Simulation summary

Q: What does RPBE//rev-vdW-DF2 give for adsorbed HCOO on Rh(211) with preadsorbed CO at 9.4 per nm² (lateral cell area: 1.07 nm²) (remark: the same calculation in rev-vdW-DF2 missed its lab check on clean surfaces)?
A: The ΔE_form with H2O, CH4 and H2 gases as the energy reference is 3.29 eV and the adsorption energy difference from the bare surface (positive if weaker) is 1.86 eV.

Q: What does r²SCAN+rVV10 give for the reaction Ge2H6(g) → Ge2H5* + H* (dissociative adsorption) at the two atoms of the upper terrace's last dimer (bare Si and bare Si) on otherwise H-covered Si(001)-2×1 with rebonded SB steps (4.73 nm² cell)?
A: The ZPE contribution to the surface reaction barrier E_a, referenced to the adsorbed reactant is -0.02 eV, the zero-point energy correction to the transition-state energy relative to the separated reactants is -0.01 eV, the change in the pre-reaction adsorption energy on including ZPE is 0.00 eV and the ZPE(product) − ZPE(separated reactants) is 0.03 eV.

Q: What does HSE06 on r²SCAN geometries give for an O atom (bonded to 3 In and 1 Ga at 2.14 to 2.22 Å) in amorphous In-Ga-Zn oxide (In:Ga:Zn = 5:1:3) (defect-free, quenched sample 6) (remark: such values missed their lab check; a learned potential made the glass; the sign means little, as η is near 1)?
A: The C_Q(¹⁷O) is 1.82 MHz.

Task: estimate the DFT-r2SCAN result for an O atom (bonded to 1 In, 1 Ga and 1 Zn; to 1 In, 1 Ga and 2 Zn without the defect; 3.62 Å from the defect) at interstitial H (charge +1; as a hydroxyl; nearest metals Zn at 2.4 Å, Zn at 2.4 Å, In at 2.6 Å, Ga at 2.7 Å and In at 2.9 Å) in amorphous 5:1:6 indium-gallium-zinc oxide (remark: not checked against measurements; a learned potential made the glass; without the cell's charged background, about 0.2 eV higher per unit of positive charge; with the core hole its sign may differ).
Answer: initial-state contribution to the O 1s binding energy shift from the average over O atoms in the defect-free film -0.09 eV and change in the atom's initial-state O 1s binding energy on introducing the defect -0.10 eV

Task: estimate the rev-vdW-DF2 result for a monolayer of MgCl2 sliding over an identically oriented ZrS2 monolayer from the AbC AbC to the AbC BcA arrangement (anion positions in capital letters, lowest plane first, strained to remove the lattice mismatch) (remark: not checked against measurements; this method probably binds layers somewhat too strongly).
Answer: interlayer binding energy (AbC AbC stacking) 14.72 meV/Å^2, energy barrier for sliding out of AbC AbC stacking 16.15 meV per unit cell, energy barrier per unit area for interlayer sliding away from AbC AbC stacking 1.400 meV/Å^2 and E_b for sliding from AbC BcA stacking 6.03 meV per unit cell

Task: estimate the DFT-r2SCAN result for Ag_{Si} in quartz (SiO2) in P3221, no. 154 (net spin moment: 0 μB for charge -1, 1 μB for charge -2) (remark: a lower electronic state was found; such values missed their lab check).
Answer: Franck–Condon relaxation energy in charge state -1 after a vertical transition from charge state -2 0.95 eV, Huang–Rhys factor on the q = -1 potential energy surface, starting from the q = -2 structure 49, ħΩ (charge -1, -1/-2 configuration coordinate) 13 meV, Franck–Condon relaxation energy in charge state -2 after a vertical transition from charge state -1 1.38 eV, Huang–Rhys factor on the q = -2 potential energy surface, starting from the q = -1 structure 71 and ħΩ (charge -2, -1/-2 configuration coordinate) 15 meV

Task: estimate the HSE06 on r²SCAN geometries result for an O atom (bonded to 2 Ga and 2 Zn; 3.66 Å from the defect) at an O vacancy (charge +2; the missing O was bonded to 2 Ga and 1 Zn; nearest metals Zn at 2.2 Å, Ga at 2.4 Å, Ga at 2.9 Å, Zn at 3.3 Å and Ga at 3.3 Å) in amorphous ternary oxide containing gallium and zinc in a mole ratio of 5 to 1 (remark: such values missed their lab check; a learned potential made the glass; includes a lasting rearrangement of the glass).
Answer: C_Q(¹⁷O) -1.97 MHz

Task: estimate the DFT-HSE06 result for an O dangling bond (backed by one Si) with added H near the interface of SiO2 on Si(111) (4.2 angstroms inside the SiO2 (amorphous) from interface 1) (remark: one site in one model; the defect moves or rebonds away from this site; its rebonding leaves an atom further out short of a bond; a lower structure may be missing; this method missed its lab check).
Answer: ΔE_pass (molecular H2 reference, E_F at Si midgap, negative if exothermic) -0.47 eV

Task: estimate the r²SCAN with a full core hole result for the mean spectrum of 8 random O atoms in amorphous ternary oxide containing indium and gallium in a mole ratio of 1 to 2 (pristine structure from quench run 5, 1 eV line broadening, absolute energy scale set by the measured peak of ZnO) (remark: such values missed their lab check; a learned potential made the glass).
Answer: photon energy at which the O K-edge absorption cross section first reaches 0.25 Mb 532.07 eV, E_centroid (O K-edge XAS, 528–548 eV) 538.52 eV, O K-edge XAS peak position (1st of 2 peaks) 533.7 eV and O K-edge absorption peak energy (2nd of 2 peaks) 537.3 eV

Task: estimate the PBEsol ΔSCF on r²SCAN+rVV10 geometries result for a surface Cu atom (bonded to H and 9 Cu, and to Al of the adsorbate; 0.1 Å above the adsorbate-free surface's top heavy atom; one of 2 alike) beside intact adsorbed AlH3(NMe3) on bare Cu(111) (coverage 1.14 per nm²) (remark: its lab check passed, but had no case like this; at best metastable, as a reacted form is lower).
Answer: Cu 2p3/2 core-level binding energy (CLBE, Fermi-level reference, aligned to one measured peak) 933.26 eV and ΔE_B(Cu 2p3/2) relative to the substrate line 0.45 eV

Task: estimate the DFT-r2SCAN result for Co_{Zr} in ZrO2 in P42/nmc, no. 137 (remark: this charge state isn't settled).
Answer: m_loc(Co), q = +4, PAW-sphere projection 2.22 μB, m_loc(Co), q = +3, PAW-sphere projection 0.96 μB, m_loc(Co), q = 0, PAW-sphere projection 3.22 μB, m_loc(Co), q = -1, PAW-sphere projection 3.05 μB and m_loc(Co), q = -2, PAW-sphere projection 2.68 μB

Q: What does LAK on r²SCAN geometries give for an In atom (bonded to 6 O; 3.55 Å from the defect) at an O vacancy with one H 3.8 Å away (charge -1; as H on metal; the missing O was bonded to 3 In; the metals nearest to the vacant site are In at 1.8 Å, In at 1.9 Å, In at 2.2 Å, In at 3.5 Å and In at 3.5 Å) in amorphous In2O3 (remark: such values missed their lab check, which had only other elements; a learned potential made the glass; it may ionize in a larger cell; metals trap two of the electrons, and in HSE06 such forms are almost never as stable as charge +1)?
A: The ¹¹⁵In C_Q is 200 MHz.

Q: What does LAK on r²SCAN geometries give for an O atom (bonded to 3 Ga; to 2 Ga without the defect; 3.75 Å from the defect) at interstitial H (charge -1; as a hydroxyl; nearest metals Ga at 2.5 Å, Ga at 2.5 Å, Ga at 2.6 Å, Ga at 2.6 Å and Ga at 2.9 Å) in amorphous ternary oxide containing indium and gallium in a mole ratio of 1 to 5 (remark: such values missed their lab check; a learned potential made the glass; metals trap two of the electrons, and in HSE06 such forms are almost never as stable as charge +1; includes a lasting rearrangement of the glass; the sign means little, as η is near 1)?
A: The C_Q(¹⁷O) is 4.72 MHz.

Task: estimate the DFT-PBEsol result for the band of the torsion of CH3 bonded to C (mixed with the skeletal bend at N bonded to two C and Si; one mode per cell) at the reacting site before the step O-SiH2(NEt2)* + H2O → O-SiH2(OH)* + HNEt2 (earlier: SiH2(NEt2)2 binds at O-H and loses NEt2 as HNEt2) on amorphous InGaZnO4 with 6.9 OH per nm² (1.2 nm² cell) (remark: such values missed their lab check in r2SCAN+rVV10; one small patch, and a learned potential made the glass).
Answer: harmonic wavenumber 312 cm^-1

Task: estimate the DFT-HSE06 result for B on Ga's site next to Ga on As's site in zinc-blende GaAs in F-43m (charge -1, spin 1/2, about Cs symmetry, nucleus: Ga with 3 As at 2.46 to 2.52 Å and 1 Ga at 2.52 Å, 2.52 Å from the atom with the most spin, mean of 2 alike).
Answer: site spin magnetisation (Voronoi-cell integration) 0.150 electrons, spin-up minus spin-down s occupation in the atom's PAW sphere 0.037 electrons, site-projected net spin of p character (PAW sphere) 0.099 electrons and N_d↑ − N_d↓ in the atom's PAW sphere 0.007 electrons

Task: estimate the r²SCAN ΔSCF on r²SCAN+rVV10 geometries result for an F atom (bonded to C) of intact adsorbed CF2 on O-covered Mo(110) (0.50 ML, threefold sites, 2×1) (surface coverage 0.89 nm⁻²) (remark: not checked against measurements).
Answer: BE(F 1s) + Φ(adsorbate-free surface) − BE(F 1s, F bonded to C in CF2 gas) -4.76 eV, F 1s BE shift, initial-state part (adsorbate-free surface WF added, reference: F bonded to C in gas-phase CF2) -1.21 eV and F 1s BE shift due to final-state effects, referenced to F bound to C in CF2 vapor (WF of the adsorbate-free surface added to the BE) -3.55 eV